Simulation summary

Calculations on triclinic Ba$_{2}$CaYCo$_{8}$O$_{14}$ (P1) with r2SCAN+U yield a DOS effective mass m$_{d}$* of the conduction band of 15 m_e, a N$_{C}$ (300 K) of 1.4e+21 cm^-3, a separation between the lowest conduction band and the next one of the same spin of 0.16 eV, a hole effective mass of 23 m_e, a hole density-of-states effective mass of 9.8 m_e and an effective density of states in the valence band at room temperature of 7.7e+20 cm^-3.

Calculations on CsCoBr4 (I4122) with r2SCAN+U+rVV10 yield a DOS effective mass m$_{d}$* of the conduction band of 13 m_e, a N$_{C}$ (300 K) of 1.1e+21 cm^-3, a separation between the lowest conduction band and the next one of the same spin of 0.05 eV, a hole effective mass of 4.3 m_e, a hole density-of-states effective mass of 6.3 m_e and an effective density of states in the valence band at room temperature of 4e+20 cm^-3.

With r2SCAN, we obtain for NaAgSiF6 (P312) a DOS effective mass m$_{d}$* of the conduction band of 0.65 m_e, a N$_{C}$ (300 K) of 1.3e+19 cm^-3, a hole effective mass of 22 m_e, a hole density-of-states effective mass of 27 m_e, an effective density of states in the valence band at room temperature of 3.4e+21 cm^-3 and a ΔE(VB1–VB2) of 0.00 eV.

With r2SCAN, we obtain for orthorhombic CsP$_{4}$N$_{7}$ (Pnma) a DOS effective mass m$_{d}$* of the conduction band of 1.8 m_e, a N$_{C}$ (300 K) of 6.2e+19 cm^-3, an energy of the next conduction band above the lowest one of 0.00 eV, a hole effective mass of 1.8 m_e, a hole density-of-states effective mass of 4.8 m_e and an effective density of states in the valence band at room temperature of 2.7e+20 cm^-3.

With r2SCAN, we obtain for trigonal CsCe(SeO$_{4}$)$_{2}$ (P-3) a DOS effective mass m$_{d}$* of the conduction band of 14 m_e, a N$_{C}$ (300 K) of 1.3e+21 cm^-3, a separation between the lowest conduction band and the next one of the same spin of 0.00 eV, a hole density-of-states effective mass of 28 m_e and an effective density of states in the valence band at room temperature of 3.7e+21 cm^-3.

With r2SCAN, we obtain for FrK2Ga9 (I-4m2) a DOS effective mass m$_{d}$* of the conduction band of 0.76 m_e, a N$_{C}$ (300 K) of 1.7e+19 cm^-3, an energy of the next conduction band above the lowest one of 0.61 eV, a hole effective mass of 0.26 m_e, a hole density-of-states effective mass of 2.5 m_e and an effective density of states in the valence band at room temperature of 1e+20 cm^-3.

With r2SCAN, we obtain for Lu4(Te4O10)(SO4)4 (P-1) a DOS effective mass m$_{d}$* of the conduction band of 3.2 m_e, a N$_{C}$ (300 K) of 1.4e+20 cm^-3, an energy of the next conduction band above the lowest one of 0.58 eV, a hole effective mass of 8.4 m_e, a hole density-of-states effective mass of 8.0 m_e and an effective density of states in the valence band at room temperature of 5.7e+20 cm^-3.

Calculations on monoclinic BaGaSbS$_{4}$ (P2$_{1}$/m) with r2SCAN+rVV10 yield a DOS effective mass m$_{d}$* of the conduction band of 4.2 m_e, a N$_{C}$ (300 K) of 2.1e+20 cm^-3, an energy of the next conduction band above the lowest one of 0.15 eV, a hole effective mass of 1.5 m_e, a hole density-of-states effective mass of 2.3 m_e and an effective density of states in the valence band at room temperature of 9e+19 cm^-3.

With r2SCAN, we obtain for cubic Na$_{2}$S a DOS effective mass m$_{d}$* of the conduction band of 0.32 m_e, a N$_{C}$ (300 K) of 4.4e+18 cm^-3, a hole effective mass of 2.9 m_e, a hole density-of-states effective mass of 12 m_e, an effective density of states in the valence band at room temperature of 1e+21 cm^-3 and a ΔE(VB1–VB2) of 0.00 eV.

With r2SCAN, we obtain for rhombohedral PbZr(BO$_{3}$)$_{2}$ (R-3c) a DOS effective mass m$_{d}$* of the conduction band of 5.5 m_e, a N$_{C}$ (300 K) of 3.3e+20 cm^-3, an energy of the next conduction band above the lowest one of 0.00 eV, a hole effective mass of 3.2 m_e, a hole density-of-states effective mass of 7.7 m_e and an effective density of states in the valence band at room temperature of 5.4e+20 cm^-3.

With r2SCAN, we obtain for hexagonal Rb$_{2}$PdF$_{6}$ (P6$_{3}$mc) a DOS effective mass m$_{d}$* of the conduction band of 23 m_e, a N$_{C}$ (300 K) of 2.7e+21 cm^-3, an energy of the next conduction band above the lowest one of 0.00 eV, a hole effective mass of 28 m_e, a hole density-of-states effective mass of 38 m_e and an effective density of states in the valence band at room temperature of 6e+21 cm^-3.

Calculations on AgTmTe₂ (P3̄m1) with r2SCAN+rVV10 yield a DOS effective mass m$_{d}$* of the conduction band of 1.9 m_e, a N$_{C}$ (300 K) of 6.5e+19 cm^-3, an energy of the next conduction band above the lowest one of 1.23 eV, a hole effective mass of 0.29 m_e, a hole density-of-states effective mass of 0.64 m_e and an effective density of states in the valence band at room temperature of 1.3e+19 cm^-3.

Calculations on monoclinic CoV$_{2}$O$_{6}$ with r2SCAN+U yield a DOS effective mass m$_{d}$* of the conduction band of 13 m_e, a N$_{C}$ (300 K) of 1.1e+21 cm^-3, a separation between the lowest conduction band and the next one of the same spin of 0.00 eV, a hole effective mass of 14 m_e, a hole density-of-states effective mass of 15 m_e and an effective density of states in the valence band at room temperature of 1.5e+21 cm^-3.

Calculations on monoclinic RhTaO$_{4}$ (P2/c) with r2SCAN yield a DOS effective mass m$_{d}$* of the conduction band of 0.90 m_e, a N$_{C}$ (300 K) of 2.1e+19 cm^-3, an energy of the next conduction band above the lowest one of 0.15 eV, a hole effective mass of 1.7 m_e, a hole density-of-states effective mass of 2.5 m_e and an effective density of states in the valence band at room temperature of 1e+20 cm^-3.

With r2SCAN, we obtain for orthorhombic SrMgSi (Pnma) a DOS effective mass m$_{d}$* of the conduction band of 0.61 m_e, a N$_{C}$ (300 K) of 1.2e+19 cm^-3, an energy of the next conduction band above the lowest one of 0.29 eV, a hole effective mass of 0.43 m_e, a hole density-of-states effective mass of 0.64 m_e and an effective density of states in the valence band at room temperature of 1.3e+19 cm^-3.

Calculations on monoclinic CdAl$_{2}$Se$_{2}$S$_{2}$ (C2) with r2SCAN yield a DOS effective mass m$_{d}$* of the conduction band of 0.26 m_e, a N$_{C}$ (300 K) of 3.3e+18 cm^-3, an energy of the next conduction band above the lowest one of 0.73 eV, a hole effective mass of 1.9 m_e, a hole density-of-states effective mass of 2.4 m_e and an effective density of states in the valence band at room temperature of 9e+19 cm^-3.

With r2SCAN+rVV10, we obtain for Na5CeSe4 (Immm) a DOS effective mass m$_{d}$* of the conduction band of 19 m_e, a N$_{C}$ (300 K) of 2.1e+21 cm^-3, a separation between the lowest conduction band and the next one of the same spin of 0.00 eV, a hole density-of-states effective mass of 17 m_e, an effective density of states in the valence band at room temperature of 1.8e+21 cm^-3 and an energy separation to the next valence band of the same spin of 1.23 eV.

With r2SCAN+rVV10, we obtain for monoclinic Na$_{2}$CaCeBr$_{8}$ (P2/m) a DOS effective mass m$_{d}$* of the conduction band of 33 m_e, a N$_{C}$ (300 K) of 4.8e+21 cm^-3, an energy of the next conduction band above the lowest one of 0.12 eV, a hole effective mass of 14 m_e, a hole density-of-states effective mass of 10 m_e and an effective density of states in the valence band at room temperature of 8e+20 cm^-3.

Calculations on Rb3CdMn2Cl9 (P-3m1) with r2SCAN+U+rVV10 yield a DOS effective mass m$_{d}$* of the conduction band of 0.37 m_e, a N$_{C}$ (300 K) of 5.8e+18 cm^-3, a separation between the lowest conduction band and the next one of the same spin of 1.20 eV, a hole effective mass of 4.2 m_e, a hole density-of-states effective mass of 12 m_e and an effective density of states in the valence band at room temperature of 1e+21 cm^-3.

Calculations on monoclinic CsBiSiO$_{4}$ (P2$_{1}$/m) with r2SCAN yield a DOS effective mass m$_{d}$* of the conduction band of 1.6 m_e, a N$_{C}$ (300 K) of 5.3e+19 cm^-3, an energy of the next conduction band above the lowest one of 0.00 eV, a hole effective mass of 4.3 m_e, a hole density-of-states effective mass of 7.0 m_e and an effective density of states in the valence band at room temperature of 4.7e+20 cm^-3.

Calculations on triclinic CsTcH$_{2}$Br$_{8}$ (P-1) with r2SCAN+rVV10 yield a DOS effective mass m$_{d}$* of the conduction band of 3.4 m_e, a N$_{C}$ (300 K) of 1.6e+20 cm^-3, a separation between the lowest conduction band and the next one of the same spin of 1.16 eV, a hole effective mass of 4.1 m_e, a hole density-of-states effective mass of 4.7 m_e and an effective density of states in the valence band at room temperature of 2.5e+20 cm^-3.

Calculations on rhombohedral YIrF$_{6}$ (R-3) with r2SCAN yield a DOS effective mass m$_{d}$* of the conduction band of 8.4 m_e, a N$_{C}$ (300 K) of 6.1e+20 cm^-3, an energy of the next conduction band above the lowest one of 0.00 eV, a hole effective mass of 14 m_e, a hole density-of-states effective mass of 23 m_e and an effective density of states in the valence band at room temperature of 2.8e+21 cm^-3.

Calculations on cubic Sr$_{3}$AsCl$_{3}$ (Pm-3m) with r2SCAN+rVV10 yield a DOS effective mass m$_{d}$* of the conduction band of 1.2 m_e, a N$_{C}$ (300 K) of 3.4e+19 cm^-3, an energy of the next conduction band above the lowest one of 0.00 eV, a hole effective mass of 0.53 m_e, a hole density-of-states effective mass of 1.2 m_e and an effective density of states in the valence band at room temperature of 3.1e+19 cm^-3.

Calculations on Cs2Li2HfTe4 (C222) with r2SCAN+rVV10 yield a DOS effective mass m$_{d}$* of the conduction band of 1.0 m_e, a N$_{C}$ (300 K) of 2.7e+19 cm^-3, an energy of the next conduction band above the lowest one of 0.25 eV, a hole effective mass of 0.78 m_e, a hole density-of-states effective mass of 0.76 m_e and an effective density of states in the valence band at room temperature of 1.7e+19 cm^-3.

Calculations on monoclinic C$_{12}$H$_{15}$FN$_{2}$O$_{4}$ (C2) with r2SCAN+rVV10 yield a DOS effective mass m$_{d}$* of the conduction band of 9.4 m_e, a N$_{C}$ (300 K) of 7.2e+20 cm^-3, an energy of the next conduction band above the lowest one of 0.32 eV, a hole effective mass of 27 m_e, a hole density-of-states effective mass of 12 m_e and an effective density of states in the valence band at room temperature of 1e+21 cm^-3.

Calculations on monoclinic NiMoO$_{4}$·H$_{2}$O (C2/c) with r2SCAN+U yield a DOS effective mass m$_{d}$* of the conduction band of 3.9 m_e, a N$_{C}$ (300 K) of 2e+20 cm^-3, a separation between the lowest conduction band and the next one of the same spin of 0.41 eV, a hole effective mass of 2.7 m_e, a hole density-of-states effective mass of 4.3 m_e and an effective density of states in the valence band at room temperature of 2.2e+20 cm^-3.

With r2SCAN+U, we obtain for trigonal LiLa$_{2}$Fe$_{2}$Po$_{2}$O$_{12}$ (P3) a DOS effective mass m$_{d}$* of the conduction band of 1.4 m_e, a N$_{C}$ (300 K) of 4.4e+19 cm^-3, a separation between the lowest conduction band and the next one of the same spin of 1.26 eV, an exchange splitting between the conduction band minima of the two spin channels of 0.17 eV, a hole effective mass of 40 m_e and a hole density-of-states effective mass of 18 m_e.

With r2SCAN, we obtain for monoclinic Li$_{2}$MgPuSe$_{4}$ (P2/m) a DOS effective mass m$_{d}$* of the conduction band of 12 m_e, a N$_{C}$ (300 K) of 1.1e+21 cm^-3, a separation between the lowest conduction band and the next one of the same spin of 0.00 eV, a hole effective mass of 1.5 m_e, a hole density-of-states effective mass of 2.1 m_e and an effective density of states in the valence band at room temperature of 7.5e+19 cm^-3.

With r2SCAN+U, we obtain for monoclinic BiFeO$_{3}$ (C2/c) a DOS effective mass m$_{d}$* of the conduction band of 3.4 m_e, a N$_{C}$ (300 K) of 1.6e+20 cm^-3, a separation between the lowest conduction band and the next one of the same spin of 0.01 eV, an exchange splitting between the conduction band minima of the two spin channels of 0.06 eV, a hole effective mass of 2.0 m_e and a hole density-of-states effective mass of 5.1 m_e.

Calculations on trigonal CdAl$_{2}$Br$_{6}$Cl$_{2}$ (P-3) with r2SCAN+rVV10 yield a DOS effective mass m$_{d}$* of the conduction band of 0.51 m_e, a N$_{C}$ (300 K) of 9.2e+18 cm^-3, an energy of the next conduction band above the lowest one of 2.00 eV, a hole effective mass of 6.1 m_e, a hole density-of-states effective mass of 14 m_e and an effective density of states in the valence band at room temperature of 1.4e+21 cm^-3.

With r2SCAN+rVV10, we obtain for monoclinic Cs$_{3}$GaAs$_{2}$ (P2$_{1}$/c) a DOS effective mass m$_{d}$* of the conduction band of 0.30 m_e, a N$_{C}$ (300 K) of 4e+18 cm^-3, an energy of the next conduction band above the lowest one of 0.30 eV, a hole effective mass of 4.1 m_e, a hole density-of-states effective mass of 3.7 m_e and an effective density of states in the valence band at room temperature of 1.8e+20 cm^-3.

Calculations on orthorhombic Cs$_{2}$Ag$_{2}$PaTe$_{4}$ (C222) with r2SCAN+rVV10 yield a DOS effective mass m$_{d}$* of the conduction band of 17 m_e, a N$_{C}$ (300 K) of 1.7e+21 cm^-3, a separation between the lowest conduction band and the next one of the same spin of 0.00 eV, a hole density-of-states effective mass of 17 m_e, an effective density of states in the valence band at room temperature of 1.7e+21 cm^-3 and an energy separation to the next valence band of the same spin of 0.41 eV.